Simulation summary

## HgCu$_2$GeSe$_2$Te$_2$ (Amm2), uniaxially strained by +2.4% along [100]
r2SCAN meta-GGA results
strain energy per atom: 2.609 meV atom⁻¹
uniaxial stress σ (positive in tension): 1.405 GPa

## Co$_2$Pt$_3$Ni$_2$ intermetallic (I4mm), uniaxially strained by -1.2% along [110]
SevenNet-0 (machine-learned potential) results
strain energy per atom: 0.610 meV atom⁻¹
uniaxial stress σ (positive in tension): -1.218 GPa

## TiWPt$_2$Al$_4$ intermetallic (Pmm2), biaxial ε$_∥$ = -3%, (001) plane
PET-MAD-S 1.6 (machine-learned potential) results
strain energy per atom: 25.60 meV atom⁻¹
half-trace of the in-plane stress tensor (compression negative): -9.517 GPa

## TiNi$_6$Ga intermetallic (P4/mmm), +1.8% [100]/[001] shear strain
PET-MAD-S 1.6 (machine-learned potential) results
strain energy per atom: 1.381 meV atom⁻¹
shear component of the stress tensor: 2.232 GPa

## palmierite-type strontium orthovanadate, biaxial ε$_∥$ = +1%, (10$\bar{1}$0) plane
r2SCAN meta-GGA results
strain energy per atom: 1.357 meV atom⁻¹
half-trace of the in-plane stress tensor (compression negative): 1.699 GPa

## CoNi$_7$ intermetallic (Fm$\bar{3}$m), biaxial ε$_∥$ = -0.5%, (001) plane
MACE-MPA-0 (machine-learned potential) results
strain energy per atom: 0.474 meV atom⁻¹
half-trace of the in-plane stress tensor (compression negative): -1.407 GPa

## Fe$_2$Co$_5$Ni$_5$ intermetallic (C2/m), +1% biaxial strain in (010), no Poisson relaxation
PET-OMat-S (machine-learned potential) results
strain energy per atom: 2.764 meV atom⁻¹
half-trace of the in-plane stress tensor (compression negative): 3.917 GPa

## chalcopyrite copper indium telluride, biaxial ε$_∥$ = +2%, (001) plane
r2SCAN meta-GGA results
strain energy per atom: 4.222 meV atom⁻¹
half-trace of the in-plane stress tensor (compression negative): 1.133 GPa

## Ga$_3$InBP$_5$ (R3m), biaxial ε$_∥$ = -0.75%, (11$\bar{2}$0) plane
GGA-PBEsol results
strain energy per atom: 1.314 meV atom⁻¹
half-trace of the in-plane stress tensor (compression negative): -1.413 GPa

## GaInPAs (Pmm2), biaxial ε$_∥$ = +0.8%, (001) plane
GGA-PBEsol results
strain energy per atom: 0.877 meV atom⁻¹
half-trace of the in-plane stress tensor (compression negative): 0.771 GPa

## delafossite copper aluminum oxide (R$\bar{3}$m), +2% strain along [0001], no Poisson relaxation
rigid-ion Morse (force field) results
strain energy per atom: 8.929 meV atom⁻¹
uniaxial stress σ (positive in tension): 13.89 GPa

## Lu$_3$PdNi$_2$ intermetallic (P4/mmm), biaxial ε$_∥$ = -2%, (100) plane
MACE-MPA-0 (machine-learned potential) results
strain energy per atom: 7.745 meV atom⁻¹
half-trace of the in-plane stress tensor (compression negative): -3.276 GPa

## francium potassium bromide Fr$_3$KBr$_4$ (Cmmm), uniaxially strained by +3% along [010]
GGA-PBEsol results
strain energy per atom: 3.104 meV atom⁻¹
uniaxial stress σ (positive in tension): 0.706 GPa

## Ni$_5$Al$_6$ intermetallic (Immm), biaxial ε$_∥$ = +1%, (001) plane
PET-OMat-S (machine-learned potential) results
strain energy per atom: 2.163 meV atom⁻¹
half-trace of the in-plane stress tensor (compression negative): 2.623 GPa

## Be$_2$Cd$_3$Se$_4$Te (R3m), uniaxially strained by +3% along [0001]
PET-OMat-S (machine-learned potential) results
strain energy per atom: 5.805 meV atom⁻¹
uniaxial stress σ (positive in tension): 2.400 GPa

## magnesium lead sulfide MgPb$_4$S$_5$ (R$\bar{3}$m), uniaxially strained by -0.5% along [11$\bar{2}$0]
GGA-PBEsol results
strain energy per atom: 0.132 meV atom⁻¹
uniaxial stress σ (positive in tension): -0.320 GPa

## WMoAs2Br2 (P3m1), +1% biaxial strain in the (0001) plane
r2SCAN+rVV10 results
strain energy per atom: 2.318 meV atom⁻¹
half-trace of the in-plane stress tensor (compression negative): 1.859 GPa

## CdI2-type silicon disulfide, +4.5% [0001]/[1$\bar{1}$00] shear strain
PET-MAD-S 1.6+D3(BJ) (machine-learned potential) results
strain energy per atom: 0.886 meV atom⁻¹
shear component of the stress tensor: 0.236 GPa

## CoPt2Ni9 (P-3m1), +1% biaxial strain in the (0001) plane
EAM (force field) results
strain energy per atom: 2.569 meV atom⁻¹
half-trace of the in-plane stress tensor (compression negative): 3.568 GPa

## Hg2Cd4S3Se3 (P3m1), +0.8% biaxial strain in the (0001) plane
r2SCAN meta-GGA results
strain energy per atom: 0.831 meV atom⁻¹
half-trace of the in-plane stress tensor (compression negative): 0.711 GPa

## LaLi$_3$Al$_2$ intermetallic (P6/mmm), uniaxially strained by -0.5% along [11$\bar{2}$0]
GGA-PBEsol results
strain energy per atom: -0.234 meV atom⁻¹
uniaxial stress σ (positive in tension): 0.876 GPa

## V$_3$Cr$_4$ intermetallic (R$\bar{3}$), uniaxially strained by -0.5% along [0001]
MACE-MPA-0 (machine-learned potential) results
strain energy per atom: 0.176 meV atom⁻¹
uniaxial stress σ (positive in tension): -0.913 GPa

## CoPdAu2Sn4 (C2/m), -2.4% biaxial strain in the (100) plane, other dimensions held
SevenNet-l3i5 (machine-learned potential) results
strain energy per atom: 16.01 meV atom⁻¹
half-trace of the in-plane stress tensor (compression negative): -5.356 GPa

## Hf2W7 (P-3m1), -1% biaxial strain in the (0001) plane
PET-OMAD-S (machine-learned potential) results
strain energy per atom: 3.518 meV atom⁻¹
half-trace of the in-plane stress tensor (compression negative): -3.418 GPa

## BaSbH (P1), biaxial ε$_∥$ = +1.5%, (010) plane
SevenNet-0 (machine-learned potential) results
strain energy per atom: 1.471 meV atom⁻¹
half-trace of the in-plane stress tensor (compression negative): 0.530 GPa

## Ga$_5$InP$_2$Sb$_4$ (P3m1), biaxial ε$_∥$ = -0.75%, (0001) plane
PET-MAD-S 1.6+D3(BJ) (machine-learned potential) results
strain energy per atom: 1.118 meV atom⁻¹
half-trace of the in-plane stress tensor (compression negative): -0.922 GPa

## D024 TiPt3 (P63/mmc), +1% biaxial strain in the (0001) plane
MEAM (force field) results
strain energy per atom: 3.523 meV atom⁻¹
half-trace of the in-plane stress tensor (compression negative): 3.614 GPa

## HgCu$_2$SiSeTe$_3$ (Cm), biaxial ε$_∥$ = +1%, (100) plane
MACE-MPA-0 (machine-learned potential) results
strain energy per atom: 1.560 meV atom⁻¹
half-trace of the in-plane stress tensor (compression negative): 0.892 GPa

## Pb$_6$SSe$_4$Te (P3m1), biaxial ε$_∥$ = -1.2%, (0001) plane
GGA-PBEsol results
strain energy per atom: 1.935 meV atom⁻¹
half-trace of the in-plane stress tensor (compression negative): -0.885 GPa

## cadmium tantalum nitride Cd$_2$TaN$_3$ (C2/m), uniaxially strained by +1.6% along [100]
PET-OMAD-S (machine-learned potential) results
strain energy per atom: 2.041 meV atom⁻¹
uniaxial stress σ (positive in tension): 3.274 GPa

## Si$_3$As$_4$ (P$\bar{4}$3m), uniaxially strained by -4.5% along [111]
BLYP results
strain energy per atom: 15.17 meV atom⁻¹
uniaxial stress σ (positive in tension): -4.469 GPa

## La2TiGeO7 (Cmc21), +1.5% shear strain between [001] and [100]
r2SCAN meta-GGA results
strain energy per atom: 1.157 meV atom⁻¹
shear component of the stress tensor: 1.953 GPa